Simulation summary

K8HI4Br3 (R-3m) by r²SCAN+rVV10 -> formation energy per atom -1.60 eV/atom
Al2WV6 (P-31m) by r2SCAN meta-GGA -> formation energy per atom -0.13 eV/atom
DySc2In3Te6 (C2/m) by r²SCAN+rVV10 -> formation energy per atom -1.03 eV/atom
AgMnPaS4 (Imma) by r2SCAN meta-GGA -> formation energy per atom -1.25 eV/atom
ZnNi2Sc4 (R-3m) by r2SCAN meta-GGA -> formation energy per atom -0.32 eV/atom
Zn2Rh3W (P4/mmm) by r2SCAN meta-GGA -> formation energy per atom -0.36 eV/atom
ZnCoFe4O8 (R3m) by r²SCAN+U -> formation energy per atom -1.63 eV/atom
Pd7ScSr2P3 (I-4m2) by r2SCAN meta-GGA -> formation energy per atom -0.95 eV/atom
MgCu5O8 (F-43m) by r2SCAN meta-GGA -> formation energy per atom -0.95 eV/atom
Mn2EuGeN (Cmcm) by r2SCAN meta-GGA -> formation energy per atom -0.75 eV/atom
AlCaBa2Si2 (Ibam) by r2SCAN meta-GGA -> formation energy per atom -0.43 eV/atom
PaCe2Ca3P6 (C2/m) by r2SCAN meta-GGA -> formation energy per atom -1.54 eV/atom
C4H12AlF5N10 (Fdd2) by r²SCAN+rVV10 -> formation energy per atom -0.86 eV/atom
Ba3Rh2Zn (P21/c) by r2SCAN meta-GGA -> formation energy per atom -0.30 eV/atom
Ir2RhCo2Ca2B4 (Fmmm) by r2SCAN meta-GGA -> formation energy per atom -0.51 eV/atom
NiCuCsF5 (Imma) by r²SCAN+U -> formation energy per atom -2.35 eV/atom
Cm2(C2O4)3·6H2O (P-1) by r²SCAN+rVV10 -> formation energy per atom -1.51 eV/atom
MnPt12Zn3 (P4/mmm) by r2SCAN meta-GGA -> formation energy per atom -0.41 eV/atom
Cu3Ca2O4Br2 (I4/mmm) by r²SCAN+U -> formation energy per atom -1.67 eV/atom
CsNiNp2S4 (Cmcm) by r2SCAN meta-GGA -> formation energy per atom -1.72 eV/atom
MgCo4O8 (C2) by r²SCAN+U -> formation energy per atom -1.33 eV/atom
MnMoW2B4 (Pmm2) by r2SCAN meta-GGA -> formation energy per atom -0.44 eV/atom
Sc3PrS6 (P2_1/m) by r2SCAN meta-GGA -> formation energy per atom -2.23 eV/atom
Np2RbCs2O7 (P-1) by r²SCAN+U -> formation energy per atom -2.74 eV/atom
Sr8As3P2 (Cmmm) by r²SCAN+rVV10 -> formation energy per atom -1.18 eV/atom
BiRb2Cs (Fm-3m) by r²SCAN+rVV10 -> formation energy per atom -0.53 eV/atom
Sr3YFe2O8 (Cm) by r²SCAN+U -> formation energy per atom -2.70 eV/atom
RbIBr2 (P6_3/mmc) by r²SCAN+rVV10 -> formation energy per atom -0.98 eV/atom
C10H8FNO2S (P-1) by r²SCAN+rVV10 -> formation energy per atom -0.16 eV/atom
NbSi (P212121) by r2SCAN meta-GGA -> formation energy per atom -0.54 eV/atom
C13H8Cl2N6O2 (P-1) by r²SCAN+rVV10 -> formation energy per atom 0.02 eV/atom
Sr2LiSi3 (Fddd) by r2SCAN meta-GGA -> formation energy per atom -0.51 eV/atom